Task: estimate the r2SCAN+U and HSE06 result for monoclinic CoSO$_4$·H$_2$O [C2/c, no. 15].
Answer: strongest IR peak position 3358 cm^-1, infrared intensity I$_{IR}$ of the strongest IR-active phonon 2369 km/mol, total IR intensity 7806 km/mol and max. polar LO freq. 3432 cm^-1

Task: estimate the r2SCAN+rVV10 and r2SCAN result for tetragonal CdHg$_2$MgSe$_4$ [I-42m, no. 121].
Answer: strongest IR peak position 281 cm^-1, infrared intensity I$_{IR}$ of the strongest IR-active phonon 413 km/mol, total IR intensity 1672 km/mol and max. polar LO freq. 294 cm^-1

Q: What does r2SCAN and HSE06 give for monoclinic Ag$_2$CuF$_6$Zn [P2$_1$/c, no. 14]?
A: The strongest IR peak position is 464 cm^-1, the infrared intensity I$_{IR}$ of the strongest IR-active phonon is 296 km/mol, the total IR intensity is 2042 km/mol and the max. polar LO freq. is 531 cm^-1.

Q: What does DFT (r2SCAN) give for Na2ZnCl4 [Pnma]?
A: The strongest IR peak position is 266 cm^-1, the infrared intensity I$_{IR}$ of the strongest IR-active phonon is 100 km/mol, the total IR intensity is 826 km/mol and the max. polar LO freq. is 329 cm^-1.